We ran RPBE//rev-vdW-DF2 on the formation of CHOH* and O* from HCOOH* on the Ru(101̄5) slab with EtCp preadsorbed at a surface density of 1.8 nm⁻² (slab area 1.69 × 10⁻¹⁴ cm² per cell) and found that its reverse E_a relative to isolated adsorbed products is 1.70 eV.
We ran r²SCAN+rVV10 on rock-salt MgO with 2 Zn for Mg in 16 formula units (one quasi-random cell, stress-free, space group Fmmm, pseudocubic axes a ≤ b ≤ c) (remark: this method missed its lab check) and found that its a-axis soft-mode frequency is 390 cm^-1, its wavenumber of the soft transverse optical phonon polarised along b is 387 cm^-1, its soft-mode frequency ω_s in the c direction is 387 cm^-1, its soft-mode fraction of the ionic dielectric tensor component ε_ion,aa is 0.14, its Δε_soft/ε_ion along b is 0.10 and its soft-mode fraction of the ionic dielectric tensor component ε_ion,cc is 0.10.